Calculations on SnTiS₂Se₂ [P3̄m1] with r2SCAN+rVV10 yield a stiffness matrix element C33 of 34.01 GPa, a stiffness matrix element C44 of 8.11 GPa and a ν (Hill average) of 0.251. Calculations on Ni₂WMoTi₄ [P4/mmm] with DFT (PBEsol) yield a stiffness matrix element C33 of 284.8 GPa, a stiffness matrix element C44 of 55.87 GPa, a ν (Hill average) of 0.354, a polycrystalline longitudinal sound velocity of 5.501 km/s, a shear sound speed (polycrystalline) of 2.615 km/s and a Debye temperature from elastic wave velocities of 360.7 K. With hybrid DFT (HSE06), we obtain for PbAgY [P6₃/mmc] a stiffness matrix element C33 of 85.29 GPa, a stiffness matrix element C44 of 37.93 GPa, a ν (Hill average) of 0.260, a polycrystalline longitudinal sound velocity of 3.622 km/s, a shear sound speed (polycrystalline) of 2.062 km/s and a Debye temperature from elastic wave velocities of 234.0 K. Calculations on CsRbLa2O4 [P-6m2] with DFT (PBEsol) yield a stiffness matrix element C33 of 105.7 GPa, a stiffness matrix element C44 of 17.32 GPa, a ν (Hill average) of 0.305, a polycrystalline longitudinal sound velocity of 4.414 km/s, a shear sound speed (polycrystalline) of 2.336 km/s and a Debye temperature from elastic wave velocities of 287.0 K. With DFT (PBEsol), we obtain for In₄AgPt₂ [R3̄m] a stiffness matrix element C33 of 155.3 GPa, a stiffness matrix element C44 of 32.17 GPa, a ν (Hill average) of 0.386, a polycrystalline longitudinal sound velocity of 3.385 km/s, a shear sound speed (polycrystalline) of 1.457 km/s and a Debye temperature from elastic wave velocities of 176.2 K. Calculations on V₅Se₄ [I4/m] with DFT (PBEsol) yield a stiffness matrix element C33 of 215.1 GPa, a stiffness matrix element C44 of 89.95 GPa, a ν (Hill average) of 0.262, a polycrystalline longitudinal sound velocity of 5.699 km/s, a shear sound speed (polycrystalline) of 3.237 km/s and a Debye temperature from elastic wave velocities of 431.3 K. Calculations on Al₂Ir₃Nb [P4/mmm] with DFT (PBEsol) yield a stiffness matrix element C33 of 403.7 GPa, a stiffness matrix element C44 of 162.5 GPa, a ν (Hill average) of 0.270, a polycrystalline longitudinal sound velocity of 5.632 km/s, a shear sound speed (polycrystalline) of 3.160 km/s and a Debye temperature from elastic wave velocities of 433.3 K. With DFT (PBEsol), we obtain for Ru₂BaSiP [I4mm] a stiffness matrix element C33 of 75.29 GPa, a stiffness matrix element C44 of 56.09 GPa, a ν (Hill average) of 0.212, a polycrystalline longitudinal sound velocity of 4.825 km/s, a shear sound speed (polycrystalline) of 2.918 km/s and a Debye temperature from elastic wave velocities of 358.1 K. With DFT (r2SCAN), we obtain for Al₃Ru₄Mo [P4/mmm] a stiffness matrix element C33 of 426.1 GPa, a stiffness matrix element C44 of 114.1 GPa, a ν (Hill average) of 0.281, a polycrystalline longitudinal sound velocity of 6.822 km/s, a shear sound speed (polycrystalline) of 3.764 km/s and a Debye temperature from elastic wave velocities of 522.7 K. Calculations on RuW₄Nb₂Ta [R3̄m] with DFT (PBEsol) yield a stiffness matrix element C33 of 433.4 GPa, a stiffness matrix element C44 of 121.9 GPa, a ν (Hill average) of 0.312, a polycrystalline longitudinal sound velocity of 5.224 km/s, a shear sound speed (polycrystalline) of 2.730 km/s and a Debye temperature from elastic wave velocities of 360.6 K. Calculations on CaBa₂O₃ [P3̄m1] with DFT (PBEsol) yield a stiffness matrix element C33 of 155.5 GPa, a stiffness matrix element C44 of 48.68 GPa, a ν (Hill average) of 0.287, a polycrystalline longitudinal sound velocity of 5.067 km/s, a shear sound speed (polycrystalline) of 2.768 km/s and a Debye temperature from elastic wave velocities of 349.6 K. With hybrid DFT (HSE06), we obtain for Sn₂Ru [I4/mcm] a stiffness matrix element C33 of 237.2 GPa, a stiffness matrix element C44 of 73.03 GPa, a ν (Hill average) of 0.275, a polycrystalline longitudinal sound velocity of 4.978 km/s, a shear sound speed (polycrystalline) of 2.772 km/s and a Debye temperature from elastic wave velocities of 342.9 K. With DFT (PBEsol), we obtain for Ti3AuIn2 [P4/mmm] a stiffness matrix element C33 of 171.1 GPa, a stiffness matrix element C44 of 92.56 GPa, a ν (Hill average) of 0.287, a polycrystalline longitudinal sound velocity of 4.761 km/s, a shear sound speed (polycrystalline) of 2.604 km/s and a Debye temperature from elastic wave velocities of 331.5 K. Calculations on Ca2MgGeN [P4/mmm] with DFT (PBEsol) (remark: doubtful) yield a stiffness matrix element C33 of 135.9 GPa. Calculations on Cu₃ScP₂ [P3̄m1] with hybrid DFT (HSE06) yield a stiffness matrix element C33 of 150.2 GPa, a stiffness matrix element C44 of 42.73 GPa, a ν (Hill average) of 0.344, a polycrystalline longitudinal sound velocity of 5.459 km/s, a shear sound speed (polycrystalline) of 2.664 km/s and a Debye temperature from elastic wave velocities of 369.1 K. Calculations on SnGeO₄ [I4₁/amd] with DFT (PBEsol) yield a stiffness matrix element C33 of 406.8 GPa, a stiffness matrix element C44 of 72.82 GPa, a ν (Hill average) of 0.325, a polycrystalline longitudinal sound velocity of 6.855 km/s, a shear sound speed (polycrystalline) of 3.494 km/s and a Debye temperature from elastic wave velocities of 516.2 K. Calculations on Sr₂Ca₂SiGe [P4̄m2] with vdW-DF-C09 yield a stiffness matrix element C33 of 74.53 GPa, a stiffness matrix element C44 of 12.10 GPa, a ν (Hill average) of 0.281, a polycrystalline longitudinal sound velocity of 4.403 km/s, a shear sound speed (polycrystalline) of 2.432 km/s and a Debye temperature from elastic wave velocities of 251.9 K. Calculations on Ba3Mg2Cu2As4 [P-3m1] with DFT (PBEsol) yield a stiffness matrix element C33 of 91.91 GPa, a stiffness matrix element C44 of 38.25 GPa, a ν (Hill average) of 0.226, a polycrystalline longitudinal sound velocity of 4.400 km/s, a shear sound speed (polycrystalline) of 2.618 km/s and a Debye temperature from elastic wave velocities of 294.6 K. With DFT (PBEsol), we obtain for MgSc4Ir2 [R-3m] a stiffness matrix element C33 of 143.6 GPa, a stiffness matrix element C44 of 36.49 GPa, a ν (Hill average) of 0.393, a polycrystalline longitudinal sound velocity of 4.431 km/s, a shear sound speed (polycrystalline) of 1.857 km/s and a Debye temperature from elastic wave velocities of 233.3 K. With DFT (PBEsol), we obtain for ZnRuBa₂N [P4/mmm] a stiffness matrix element C33 of 288.4 GPa, a stiffness matrix element C44 of 21.13 GPa, a ν (Hill average) of 0.292, a polycrystalline longitudinal sound velocity of 4.057 km/s, a shear sound speed (polycrystalline) of 2.197 km/s and a Debye temperature from elastic wave velocities of 252.7 K. With HSE06+D3, we obtain for Sc₂S₂Se [R3̄m] a stiffness matrix element C33 of 29.61 GPa, a stiffness matrix element C44 of 5.14 GPa and a ν (Hill average) of 0.268. With DFT (PBEsol), we obtain for NiWAs2 [P63/mmc] a stiffness matrix element C33 of 309.1 GPa, a stiffness matrix element C44 of 136.6 GPa, a ν (Hill average) of 0.283, a polycrystalline longitudinal sound velocity of 5.293 km/s, a shear sound speed (polycrystalline) of 2.912 km/s and a Debye temperature from elastic wave velocities of 392.3 K. With DFT (r2SCAN), we obtain for SrWNiAs2 [I-4m2] a stiffness matrix element C33 of 99.18 GPa, a stiffness matrix element C44 of 16.66 GPa, a ν (Hill average) of 0.361, a polycrystalline longitudinal sound velocity of 3.784 km/s, a shear sound speed (polycrystalline) of 1.765 km/s and a Debye temperature from elastic wave velocities of 217.4 K. Calculations on Sn₂BO₃Br [P321] with hybrid DFT (HSE06) yield a stiffness matrix element C33 of 38.38 GPa, a stiffness matrix element C44 of 14.13 GPa, a ν (Hill average) of 0.298, a polycrystalline longitudinal sound velocity of 3.551 km/s, a shear sound speed (polycrystalline) of 1.906 km/s and a Debye temperature from elastic wave velocities of 234.6 K. With DFT (PBEsol), we obtain for RhCo₅MoTa [P4/mmm] a stiffness matrix element C33 of 427.1 GPa, a stiffness matrix element C44 of 195.9 GPa, a ν (Hill average) of 0.267, a polycrystalline longitudinal sound velocity of 6.456 km/s, a shear sound speed (polycrystalline) of 3.641 km/s and a Debye temperature from elastic wave velocities of 529.3 K. Calculations on Sc₆C [P3̄1m] with DFT (PBEsol) yield a stiffness matrix element C33 of 118.4 GPa, a stiffness matrix element C44 of 20.50 GPa, a ν (Hill average) of 0.304, a polycrystalline longitudinal sound velocity of 5.559 km/s, a shear sound speed (polycrystalline) of 2.950 km/s and a Debye temperature from elastic wave velocities of 353.9 K. Calculations on BaLuTe2F [P4/mmm] with DFT (r2SCAN) yield a stiffness matrix element C33 of 139.0 GPa, a stiffness matrix element C44 of 18.40 GPa, a ν (Hill average) of 0.255, a polycrystalline longitudinal sound velocity of 3.771 km/s, a shear sound speed (polycrystalline) of 2.162 km/s and a Debye temperature from elastic wave velocities of 228.4 K. With r2SCAN+D3(BJ), we obtain for AlS [P-3m1] a stiffness matrix element C33 of 33.20 GPa, a stiffness matrix element C44 of 7.87 GPa and a ν (Hill average) of 0.258. Calculations on InNa₃Cl₆ [R3̄] with DFT (r2SCAN) yield a stiffness matrix element C33 of 42.78 GPa, a stiffness matrix element C44 of 13.86 GPa, a ν (Hill average) of 0.303, a polycrystalline longitudinal sound velocity of 3.911 km/s, a shear sound speed (polycrystalline) of 2.080 km/s and a Debye temperature from elastic wave velocities of 236.1 K. Calculations on V4WC4O [R-3m] with DFT (PBEsol) yield a stiffness matrix element C33 of 469.3 GPa, a stiffness matrix element C44 of 112.4 GPa, a ν (Hill average) of 0.305, a polycrystalline longitudinal sound velocity of 7.734 km/s, a shear sound speed (polycrystalline) of 4.094 km/s and a Debye temperature from elastic wave velocities of 650.8 K. Calculations on MgZrRuRh [P-42m] with DFT (r2SCAN) yield a stiffness matrix element C33 of 264.3 GPa, a stiffness matrix element C44 of 66.17 GPa, a ν (Hill average) of 0.300, a polycrystalline longitudinal sound velocity of 5.588 km/s, a shear sound speed (polycrystalline) of 2.988 km/s and a Debye temperature from elastic wave velocities of 393.7 K. Calculations on SrBaSe₂O₈ [P3̄m1] with DFT (PBEsol) yield a stiffness matrix element C33 of 72.15 GPa, a stiffness matrix element C44 of 20.89 GPa, a ν (Hill average) of 0.353, a polycrystalline longitudinal sound velocity of 4.242 km/s, a shear sound speed (polycrystalline) of 2.023 km/s and a Debye temperature from elastic wave velocities of 256.3 K.